In-Ga-Zn oxide (amorphous, 2:2:1 metal atomic ratio), O atom (neighbours Zn at 1.93 Å (which has 4 O), Zn at 1.96 Å (4 O), In at 2.05 Å (6 O); 2.9 Å from the defect) at interstitial H (charge -1; as H on metal; nearest metals In at 1.8 Å, Ga at 2.7 Å, In at 2.9 Å, Ga at 3.3 Å and Ga at 3.7 Å); HSE06 ΔSCF on r2SCAN geometries (remark: not checked against measurements; a learned potential made the glass; usually not the lowest form at this charge; includes a lasting rearrangement of the glass; without the cell's charged background, about 0.2 eV higher per unit of positive charge); O 1s core-level binding energy shift relative to the O average in the defect-free film: -0.76 eV
In-Ga-Zn oxide (amorphous, 5:1:3 metal atomic ratio), O atom (neighbours In at 2.08 Å (which has 5 O), In at 2.16 Å (6 O), In at 2.19 Å (5 O), In at 2.33 Å (6 O); 2.54 Å from the defect) at an O vacancy (charge 0; the missing O was bonded to 3 In and 1 Zn; nearest metals Zn at 1.6 Å, In at 2.0 Å, In at 2.2 Å, In at 2.4 Å and In at 3.6 Å); HSE06 ΔSCF on r2SCAN geometries (remark: not checked against measurements; a learned potential made the glass; it may ionize in a larger cell); O 1s core-level binding energy shift relative to the O average in the defect-free film: 0.03 eV
amorphous InGaZnO4 (cooled at 3 K/ps), O atom (neighbours Ga at 1.95 Å (which has 4 O), Ga at 2.00 Å (4 O), In at 2.07 Å (4 O), Zn at 2.11 Å (5 O); 2.44 Å from the defect) at an O vacancy (charge +2; the missing O was bonded to 2 In, 1 Ga and 1 Zn; nearest metals Zn at 2.0 Å, In at 2.4 Å, Ga at 2.6 Å, In at 2.8 Å and Zn at 3.2 Å); r2SCAN ΔSCF (remark: not checked against measurements; a learned potential made the glass; without the cell's charged background, about 0.2 eV higher per unit of positive charge); O 1s core-level binding energy shift relative to the O average in the defect-free film: 1.10 eV
pristine cobalt (0001) substrate, O atom (bonded to C, and to Co of the surface) of intact adsorbed HCOOH, coverage 1.19 per nm²; r2SCAN ΔSCF on r2SCAN+rVV10 geometries (remark: not checked against measurements); chemical shift of the oxygen 1s binding energy relative to oxygen bonded to carbon in HCOOH vapour, corrected by adding the work function of the adsorbate-free surface: -1.82 eV; ΔBE_initial(O 1s) vs. O bonded to C in HCOOH(g), with Φ of the adsorbate-free surface added: 1.75 eV; core-hole screening part of the O 1s CLS relative to O bonded to C in an isolated HCOOH molecule, with the pre-adsorption surface work function added to the binding energy: -3.57 eV
aminated monoclinic HfO₂(001) (bridging NH₂: 3.8 nm⁻², bridging OH: 3.8 nm⁻²), O atom (in C5H7O2; bonded to C, and to 2 Hf of the surface) of reacted acetylacetone (enol) (split into C5H7O2 (on Hf) and H (on N)), coverage 0.95 per nm²; r2SCAN ΔSCF on r2SCAN+rVV10 geometries (remark: not checked against measurements; the surface is metastable, as it has a lower form; other products may be lower); chemical shift ΔEb of the O 1s photoelectron line against C-bonded O in acetylacetone vapour: -0.57 eV; initial-state part of the O 1s shift (relative to O bonded to C in gaseous Hacac): 0.81 eV; final-state (screening) part of the O 1s shift (relative to O bonded to C in gaseous Hacac): -1.38 eV
In-Ga-Zn oxide (amorphous, 1:3:2 metal atomic ratio), O atom (of those within 4 Å) whose 1s level changes most at an O vacancy (charge 0); r2SCAN ΔSCF (remark: not checked against measurements; a learned potential made the glass); mean O 1s core-level binding-energy shift over 18 sites (relative to the O mean in the defect-free film): 0.22 eV; XPS binding-energy shift of O 1s from the oxygen average in the defect-free film (lowest value among 18 sites): -0.57 eV; O 1s binding energy minus its mean over O atoms in the defect-free film, highest of 18 sites: 0.90 eV; 1σ width of the O 1s core-level shift (CLS) distribution for 18 sites: 0.45 eV; O 1s XPS binding energy shift from the oxygen average of the defect-free film, mean of the 4 sites coordinated to 2 Ga and 1 Zn: 0.23 eV; O 1s XPS binding energy shift from the oxygen average of the defect-free film, mean of the 3 sites coordinated to 1 Ga and 3 Zn: -0.27 eV
In-Ga-Zn oxide (amorphous, 2:1:2 metal atomic ratio), O atom (neighbours Ga at 1.86 Å (which has 4 O), Zn at 1.95 Å (4 O), Zn at 2.07 Å (2 O), In at 2.43 Å (6 O); 3.3 Å from the defect) at an O vacancy holding one H (charge -1; as H on metal; the missing O was bonded to 2 In and 2 Zn; nearest metals In at 2.2 Å, In at 2.2 Å, Zn at 2.5 Å, Zn at 2.9 Å and Zn at 3.0 Å); LAK ΔSCF on r2SCAN geometries (remark: not checked against measurements; a learned potential made the glass; it may ionize in a larger cell; metals trap two of the electrons, and in HSE06 such forms are almost never as stable as charge +1; includes a lasting rearrangement of the glass; without the cell's charged background, about 0.2 eV higher per unit of positive charge); O 1s core-level binding energy shift relative to the O average in the defect-free film: 0.52 eV
In-Ga-Zn oxide (amorphous, 1:1:2 metal atomic ratio), O atom (neighbours Ga at 1.88 Å (which has 4 O), Zn at 1.96 Å (3 O), Zn at 2.06 Å (4 O), Zn at 2.17 Å (4 O); 2.98 Å from the defect) at an O vacancy holding one H (charge -1; as H on metal; the missing O was bonded to 1 In, 1 Ga and 2 Zn; nearest metals Zn at 2.0 Å, Ga at 2.0 Å, In at 2.1 Å, Zn at 2.3 Å and Zn at 3.4 Å); HSE06 ΔSCF on r2SCAN geometries (remark: not checked against measurements; a learned potential made the glass; it may ionize in a larger cell; metals trap two of the electrons, and in HSE06 such forms are almost never as stable as charge +1; without the cell's charged background, about 0.2 eV higher per unit of positive charge); O 1s core-level binding energy shift relative to the O average in the defect-free film: 0.70 eV
amorphous In-Ga-O with In:Ga = 3:1, O atom (neighbours In at 2.04 Å (which has 4 O), In at 2.07 Å (5 O), In at 2.07 Å (5 O); 2.55 Å from the defect) at an O vacancy holding one H (charge +1; as H on metal; the missing O was bonded to 2 In and 1 Ga; nearest metals Ga at 1.8 Å, In at 2.6 Å, In at 2.6 Å, Ga at 2.9 Å and In at 3.6 Å); r2SCAN ΔSCF (remark: not checked against measurements; a learned potential made the glass; without the cell's charged background, about 0.2 eV higher per unit of positive charge); O 1s core-level binding energy shift relative to the O average in the defect-free film: 0.13 eV
monoclinic HfO2(001) on amorphous SiO2, O atom (bonded to 3 Si at 1.77 to 1.81 Å; 4.0 Å from the defect's centre; 4.0 Å into the amorphous SiO2 from the interface) at an O vacancy (charge +2; 3.5 Å into the amorphous SiO2 from the interface) in a stack; r2SCAN ΔSCF on HSE06 geometries (remark: atoms' shifts narrowly missed their lab check; one small model of the interface; includes a wider rearrangement of the stack; atoms move off their sites; includes this model's interface dipole; not converged with the cell's size); ΔEB(O 1s) relative to the average inside defect-free monoclinic HfO₂: 4.31 eV
cuprite cuprous oxide, (N_{O} + Hᵢ) complex, charge 0, atom: O with 4 Cu at 1.83 to 1.87 Å, 3.3 Å from the defect; PBEsol ΔSCF on r2SCAN geometries (remark: such values missed their lab check); O 1s core-level binding energy shift from the defect-free crystal: -0.12 eV
amorphous In-Zn-O with In:Zn = 1:3, O atom (neighbours Zn at 1.99 Å (which has 4 O), Zn at 2.01 Å (4 O), Zn at 2.03 Å (3 O), Zn at 2.04 Å (4 O); 3.33 Å from the defect) at an O vacancy holding two H (charge 0; as two H on metals; the missing O was bonded to 2 In and 2 Zn; nearest metals Zn at 1.9 Å, Zn at 2.3 Å, In at 2.4 Å, In at 2.6 Å and Zn at 2.7 Å); r2SCAN ΔSCF (remark: not checked against measurements; a learned potential made the glass; includes a lasting rearrangement of the glass); O 1s core-level binding energy shift relative to the O average in the defect-free film: 0.07 eV
a-Al₂O₃-coated a-InGa₃Zn₂O₈, O atom (bonded to 3 Al at 1.74 to 1.89 Å; 2.5 Å from the defect's centre; 5.1 Å into the amorphous Al2O3 from the interface) at an O vacancy (charge 0; 5.2 Å into the amorphous Al2O3 from the interface) in a stack; r2SCAN ΔSCF on HSE06 geometries (remark: atoms' shifts narrowly missed their lab check; one small model of the interface; includes this model's interface dipole); ΔBE(O 1s) vs. the interior mean of defect-free amorphous InGa₃Zn₂O₈: -0.53 eV
bare α-Al₂O₃ (0001) substrate, O atom (in C2H3O2; bonded to C; accepting an H bond from O) of reacted acetic acid (split into C2H3O2 (on Al) and H (on O)), coverage 0.73 per nm²; HSE06 ΔSCF on r2SCAN+rVV10 geometries (remark: not checked against measurements; other products may be lower); O 1s binding energy minus that of O bonded to C in gaseous AcOH: -1.14 eV
TiN(001)/monoclinic ZrO₂(010)/TiN(001) capacitor with excess oxygen (5.5 atoms/nm²), O atom (bonded to 4 Zr at 2.16 to 2.46 Å; 2.8 Å from the defect's centre; 4.4 Å into the monoclinic ZrO2(010) from the electrode's outer plane) at Cl on O's site (2.1 Å into the monoclinic ZrO2(010) from the electrode's outer plane) in a stack; r2SCAN ΔSCF (remark: atoms' shifts narrowly missed their lab check; one small model of the interface; the shift's zero is unsure by a few tenths of an eV); O 1s binding energy shift referenced to the average in defect-free monoclinic ZrO₂(010) at 3–5.5 Å from the metal: 0.03 eV
bare RuAl(110), O atom (in C6H15O3Si; bonded to C and Si, and to Al of the surface) of reacted Si(OEt)4 (split into C6H15O3Si (on Al and Ru) and C2H5O (on Al and Ru)), coverage 1.00 per nm²; r2SCAN ΔSCF on r2SCAN+rVV10 geometries (remark: not checked against measurements; other products may be lower); core-level O 1s binding-energy shift (relative to O bonded to C and Si in gaseous Si(OEt)4, after adding the adsorbate-free surface's work function): -0.45 eV; initial-state part of the O 1s shift (relative to O bonded to C and Si in gaseous Si(OEt)4, after adding the adsorbate-free surface's work function): 2.04 eV; final-state (screening) part of the O 1s shift (relative to O bonded to C and Si in gaseous Si(OEt)4, after adding the adsorbate-free surface's work function): -2.49 eV